First-principles data

At the r2SCAN+rVV10 level, ordered Ta$_{0.5}$Nb$_{0.5}$Se$_{2}$ in P$\bar{6}$m2 shows a modulus of rigidity (G) of 28.6 GPa, a Young's modulus of elasticity of 70.8 GPa, a Poisson's ratio ν of 0.24, a mass per unit volume of 7.32 g/cc, a B of 33.8 GPa and an elastic anisotropy index Aᵁ of 4.1. At the r2SCAN meta-GGA level, Mg$_{2}$Ir$_{3}$Sn$_{2}$ in R$\bar{3}$m shows a modulus of rigidity (G) of 62.2 GPa, a Young's modulus of elasticity of 163 GPa, a Poisson's ratio ν of 0.31, a mass per unit volume of 11.6 g/cc, a B of 137 GPa and an elastic anisotropy index Aᵁ of 0.59. At the r2SCAN meta-GGA level, Ca$_{3}$LaPt$_{4}$ in P4/mmm shows a modulus of rigidity (G) of 30.9 GPa, a Young's modulus of elasticity of 82.3 GPa, a Poisson's ratio ν of 0.33, a mass per unit volume of 9.92 g/cc, a B of 81.0 GPa and an elastic anisotropy index Aᵁ of 0.01. According to r2SCAN meta-GGA, MnCu$_{3}$Al$_{4}$ in P4/mmm has a modulus of rigidity (G) of 51.9 GPa, a Young's modulus of elasticity of 137 GPa, a Poisson's ratio ν of 0.32, a mass per unit volume of 5.61 g/cc, a B of 129 GPa and an elastic anisotropy index Aᵁ of 7.3.